Computed values

Q: What does AM05 give for Co2NiCuAl2In2 (Pmm2) (1 + 1 superlattice)?
A: The D(E) averaged from about 0.4 eV below to about 0.4 eV above E_F is 0.536 states/eV per atom, the spin polarization around the Fermi energy is -1.98 % and the maximum local spin moment is 0.180 Bohr magnetons.

Task: estimate the DFT (PBEsol) result for CrAu5 (Cmmm).
Answer: D(E) averaged from about 0.4 eV below to about 0.4 eV above E_F 0.469 states/eV per atom, spin polarization around the Fermi energy 20.68 % and maximum local spin moment 3.573 Bohr magnetons

Task: estimate the DFT (PBEsol) result for the Mg-Pd-Cu compound Mg2PdCu3 (R-3m).
Answer: D(E) averaged from about 0.4 eV below to about 0.4 eV above E_F 0.332 states/eV per atom

Q: What does HSE06 hybrid DFT give for CaYSeS (P4mm) (SL with (m, n) = (2, 2))?
A: The D(E) averaged from about 0.4 eV below to about 0.4 eV above E_F is 0.251 states/eV per atom.

Q: What does BEEF-vdW give for the Co-Pt-Pd-Cu compound Co2PtPdCu2 (P-4m2)?
A: The D(E) averaged from about 0.4 eV below to about 0.4 eV above E_F is 1.345 states/eV per atom, the spin polarization around the Fermi energy is -80.26 % and the maximum local spin moment is 1.922 Bohr magnetons.

Task: estimate the TM result for the Ag-Cu-In compound AgCu6In (P-6m2) (remark: doubtful: the k-mesh, or the interpolation on it, may be too coarse).
Answer: D(E) averaged from about 0.4 eV below to about 0.4 eV above E_F 0.263 states/eV per atom

Task: estimate the DFT (PBEsol) result for the Ta-Rh-Cu-Ni compound TaRhCuNi3 (R3m).
Answer: D(E) averaged from about 0.4 eV below to about 0.4 eV above E_F 0.977 states/eV per atom

Q: What does mBEEF give for Pt2Mo-type VNi2?
A: The D(E) averaged from about 0.4 eV below to about 0.4 eV above E_F is 0.810 states/eV per atom.

Q: What does r2SCAN+SOC give for Na2TiAlTe4 (sodium titanium aluminum telluride) (P-3m1) (SL with (m, n) = (1, 1))?
A: The D(E) averaged from about 0.4 eV below to about 0.4 eV above E_F is 0.308 states/eV per atom, the maximum local spin moment is 0.931 Bohr magnetons and the maximum on-site orbital magnetic moment (absolute value) is 0.020 Bohr magnetons.

Q: What does HSE06 hybrid DFT give for HfLi2AgAuHg (Pc) (SL with (m, n) = (2, 2))?
A: The D(E) averaged from about 0.4 eV below to about 0.4 eV above E_F is 0.315 states/eV per atom.

Q: What does DFT (PBEsol) give for the Sc-Mn-Co-Al compound Sc2Mn2CoAl (C2/m)?
A: The D(E) averaged from about 0.4 eV below to about 0.4 eV above E_F is 0.988 states/eV per atom, the spin polarization around the Fermi energy is -0.70 % and the maximum local spin moment is 0.786 Bohr magnetons.

Task: estimate the HSEsol result for Ta3Nb3Te2 (tantalum niobium telluride) (R-3) (SL with (m, n) = (2, 2)).
Answer: D(E) averaged from about 0.4 eV below to about 0.4 eV above E_F 0.412 states/eV per atom

Q: What does DFT (PBEsol) give for the Ti-Hf-Al compound Ti6HfAl (P-6m2) (SL with (m, n) = (1, 1))?
A: The D(E) averaged from about 0.4 eV below to about 0.4 eV above E_F is 1.121 states/eV per atom.

Q: What does DFT (PBEsol) give for Nb2Ta2Co6AgIr (R3m) (SL with (m, n) = (2, 2))?
A: The D(E) averaged from about 0.4 eV below to about 0.4 eV above E_F is 1.405 states/eV per atom, the spin polarization around the Fermi energy is -6.67 % and the maximum local spin moment is 0.746 Bohr magnetons.

Q: What does DFT-LDA give for PtSiGe (P4/nmm) (SL with (m, n) = (1, 1))?
A: The D(E) averaged from about 0.4 eV below to about 0.4 eV above E_F is 0.371 states/eV per atom.

Task: estimate the DFT-LDA result for ZrNbC (zirconium niobium carbide) (P-3m1) (SL with (m, n) = (4, 4)).
Answer: D(E) averaged from about 0.4 eV below to about 0.4 eV above E_F 0.764 states/eV per atom